## W segregated at the fcc Ir Σ5 (210)[001] symmetric tilt GB, sitting substitutionally on Ir positions, solute excess counted as 6.05 solute atoms per nm²
DFT-r2SCAN results
closest W-Ir approach: 2.59 Å
Bader-analysis charge state of the tungsten solute (negative = electrons gained): 1.34 e
solute-induced expansion normal to the boundary (relative to the clean boundary): 0.03 Å